Calculated properties

Q: What does DFT-r2SCAN give for ScNi$_{3}$Si$_{2}$ (space group C2/m, no. 12) (remark: the magnetic order is undecided)?
A: The largest atomic magnetic moment is 0.17 μB, the magnetic polarization J is 0.03 T, the magnitude of the spin polarisation of the Fermi-level density of states is 5 % and the lowest energy among non-FM spin configurations, referenced to FM is 3 meV per magnetic atom.